Calculated properties

We ran HISS on F_O in low-density a-InGaZnO$_{4}$ (5.24 g/cm³) (O site, d(Zn–O) = 1.86, 1.89 Å and d(In–O) = 2.05 Å in the defect-free cell) (remark: a learned potential made the glass; not checked against measurements; one site in one model; includes a lasting rearrangement of the glass) and found that its charge-state transition level (-/+) under the CBM is -0.41 eV.
When molecular O$_{2}$ trapped interstitially in an amorphous In/Ga/Zn oxide, In:Ga:Zn = 1:2:1 (void-adjacent site where it sits as triplet O$_{2}$ in charge state 0, neither O bonded to a metal) is calculated with DFT (r2SCAN) (remark: a learned potential made the glass; not checked against measurements, and a related check on crystals missed; one site in one model), the charge-state transition level (2-/0) under the CBM is 0.42 eV, the charge-state transition level (-/0) under the CBM is 0.56 eV and the charge-state transition level (2-/-) under the CBM is 0.27 eV.
When N on O's site in amorphous In-Ga-Zn oxide (In:Ga:Zn = 1:1:2) (at an O site originally bonded to Zn at 1.92 Å, Zn at 1.95 Å, In at 2.11 Å) is calculated with DFT (r2SCAN) (remark: a learned potential made the glass; not checked against measurements, and a related check on crystals missed; a single hole may be bound too weakly; one site in one model), the charge-state transition level (-/0) under the CBM is 0.48 eV and the charge-state transition level (-/0) referenced to the VBM is 0.85 eV.
We ran hybrid DFT (HSE06) on interstitial O in amorphous In-Ga-Zn oxide (In:Ga:Zn = 1:3:2) (at a site where it rests at charge 0 as a peroxide ion, with O bonded to Ga at 1.87 Å, Zn at 2.05 Å, and O bonded to Zn at 2.07 Å, In at 2.14 Å) (remark: a learned potential made the glass; not checked against measurements, and a related check on crystals missed; the RPA puts such levels lower in energy; one site in one model) and found that its charge-state transition level (2-/0) under the CBM is 1.19 eV.
We ran hybrid DFT (HSE06) on N on O's site in amorphous In-Ga oxide (In:Ga = 1:1) (at an O site originally bonded to Ga at 2.02 Å, In at 2.09 Å, In at 2.17 Å, In at 2.33 Å) (remark: a learned potential made the glass; not checked against measurements, and a related check on crystals missed; the RPA puts such levels lower in energy; one site in one model) and found that its charge-state transition level (-/+) under the CBM is 1.47 eV.
When oxygen vacancy in amorphous In$_{2}$O$_{3}$ (mean for 8 oxygen sites, each surrounded by 3 In) is calculated with hybrid DFT (HSE06) (remark: a learned potential made the glass; not checked against measurements; the RPA puts such levels lower in energy; leaves out sites that trap nothing; some of its traps are shallow in r2SCAN, and may ionise in a larger cell), the charge-state transition level (0/2+) under the CBM is -0.50 eV, the (+2/0) charge transition level below the conduction band minimum, after any downhill hop in each charge state is -0.78 eV and the +2/0 transition level below the conduction band, with both charges kept at one site is -0.49 eV.
We ran HISS on the N_O defect in a-Ga-Zn-O (Ga/Zn = 5/1) (O site, d(Ga–O) = 1.84, 1.86 Å and d(Zn–O) = 2.03 Å in the defect-free cell) (remark: a learned potential made the glass; not checked against measurements, and a related check on crystals missed; one site in one model) and found that its charge-state transition level (-/+) under the CBM is 2.23 eV and its charge-state transition level (-/+) referenced to the VBM is 2.41 eV.
We ran hybrid DFT (HSE06) on H interstitial in amorphous In-Ga-Zn-O (In:Ga:Zn = 4:2:3) (mean value over samples) (remark: a learned potential made the glass; not checked against measurements; the RPA puts such levels lower in energy) and found that its (+1/-1) transition level below the conduction band minimum (most stable site for each charge state, hydride only for charge -1) is -0.96 eV.
When interstitial H in non-crystalline Ga$_{2}$O$_{3}$ (mean value over samples) is calculated with HISS (remark: a learned potential made the glass; not checked against measurements), the (+1/-1) transition level below the conduction band minimum (most stable site for each charge state, hydride only for charge -1) is 0.21 eV and the energy of the conduction band minimum relative to the (+1/-1) transition level, between each charge state's most favourable site is 0.32 eV.
We ran DFT (r2SCAN) on an O vacancy in amorphous Ga-Zn oxide (Ga:Zn = 1:5) (150-atom sample no. 6) (remark: a learned potential made the glass; not checked against measurements; the RPA puts such levels lower in energy; corrected for the glass's own relaxation) and found that its energy of the conduction band minimum relative to the (+2/0) transition level, between each charge state's most favourable site is -0.26 eV.
We ran HSE06 (relaxed in HSE06) on the Cl_O defect in a-In-Ga-O (In/Ga = 2/1) (O site, d(Ga–O) = 1.86, 1.94 Å and d(In–O) = 2.26 Å in the defect-free cell) (remark: a learned potential made the glass; not checked against measurements; one site in one model; includes a lasting rearrangement of the glass) and found that its charge-state transition level (-/+) under the CBM is -1.08 eV.
When a-In-Zn-O (In:Zn = 2:1) containing an O_i defect (at a site where it rests at charge 0 as a peroxide ion, with O bonded to Zn at 2.02 Å, In at 2.31 Å, and O bonded to In at 2.12 Å, Zn at 2.15 Å, Zn at 2.16 Å) is calculated with HISS (remark: a learned potential made the glass; not checked against measurements, and a related check on crystals missed; a single hole may be bound too weakly; one site in one model; a lower form of another sort isn't counted), the charge-state transition level (-/0) under the CBM is 0.27 eV, the charge-state transition level (2-/-) under the CBM is 1.69 eV, the charge-state transition level (-/0) referenced to the VBM is 2.48 eV and the charge-state transition level (2-/-) referenced to the VBM is 1.05 eV.